Calculated properties

At the PET-OMat, by classical dynamics level, Al₂CeLaO₆ in R32, #155 (temperature: 1600) shows a mean α_L (300–1600 K) from uMLIP molecular dynamics of 14.7 10⁻⁶/K.
At the PET-OMat level, Ru₃Pa₂Si in R-3m, #166 (temperature: 1600) shows a mean α_L (300–1600 K) from uMLIP molecular dynamics of 10.7 10⁻⁶/K and a thermal expansion anisotropy (max − min over the cell axes) from 300 K to 1600 K in MD with a universal interatomic potential of 13.0 10⁻⁶/K.
At the PET-MAD level, BeW₂B₂ in Immm, #71 (temperature: 1600) shows a mean α_L (300–1600 K) from uMLIP molecular dynamics of 9.5 10⁻⁶/K and a thermal expansion anisotropy (max − min over the cell axes) from 300 K to 1600 K in MD with a universal interatomic potential of 3.1 10⁻⁶/K.
According to PET-MAD, Os₄YLaP₄ in P4/mmm, #123 (temperature: 1600) has a mean α_L (300–1600 K) from uMLIP molecular dynamics of 10.7 10⁻⁶/K and a thermal expansion anisotropy (max − min over the cell axes) from 300 K to 1600 K in MD with a universal interatomic potential of 10.3 10⁻⁶/K.
According to PET-MAD, NiHf₅Sb₃ in P6₃/mcm, #193 (temperature: 1600) has a mean α_L (300–1600 K) from uMLIP molecular dynamics of 12.6 10⁻⁶/K and a thermal expansion anisotropy (max − min over the cell axes) from 300 K to 1600 K in MD with a universal interatomic potential of 10.1 10⁻⁶/K.
According to PET-MAD, IrScYLi in F-43m, #216 (temperature: 1600) has a mean α_L (300–1600 K) from uMLIP molecular dynamics of 15.5 10⁻⁶/K and a thermal expansion anisotropy (max − min over the cell axes) from 300 K to 1600 K in MD with a universal interatomic potential of 0.0 10⁻⁶/K.
According to PET-MAD, caesium aluminate (CsAlO₂) in Cmce, #64 (temperature: 1600) has a mean α_L (300–1600 K) from uMLIP molecular dynamics of 22.5 10⁻⁶/K and a thermal expansion anisotropy (max − min over the cell axes) from 300 K to 1600 K in MD with a universal interatomic potential of 39.8 10⁻⁶/K.
According to PET-OMat, NbNiBa₂O₆ in R-3m, #166 (temperature: 1600) has a mean α_L (300–1600 K) from uMLIP molecular dynamics of 21.6 10⁻⁶/K and a thermal expansion anisotropy (max − min over the cell axes) from 300 K to 1600 K in MD with a universal interatomic potential of 3.3 10⁻⁶/K.
According to PET-MAD, Ni₂₀Hf₃B₆ in Fm-3m, #225 (temperature: 1600) has a mean α_L (300–1600 K) from uMLIP molecular dynamics of 13.4 10⁻⁶/K and a thermal expansion anisotropy (max − min over the cell axes) from 300 K to 1600 K in MD with a universal interatomic potential of 0.0 10⁻⁶/K.